Within PBEsol, P substituting for O in CsBe2BO3F2 (space group R32) (1 in 12) is found to have a total spin magnetic moment of the cell of 1 μB and a maximum site-projected spin moment of 0.198 μB.
A substitutional C impurity at the N site (C_{N}) (site 2 of 4) in AlGa5N6 (space group R3, #146) (1-in-24 replacement) was studied in r2SCAN, where its total spin magnetic moment of the cell equals 1 μB and its maximum site-projected spin moment equals 0.207 μB.
Within rev-vdW-DF2, a substitutional Sc impurity at the Mo site (Sc_{Mo}) (site 2 of 4) in ordered MoS0.75Se1.25 (space group P3m1, #156) (1-in-12 replacement) (remark: doubtful) is found to have a total spin magnetic moment of the cell of 0.143 μB and a maximum site-projected spin moment of 0.035 μB.
A neutral Br-site vacancy (V_{Br}) in rock-salt lithium bromide (space group Fm-3m, #225) (periodic cell with 54 atoms) was studied in PBE, where its total spin magnetic moment of the cell equals 1 μB and its maximum site-projected spin moment equals 0.024 μB.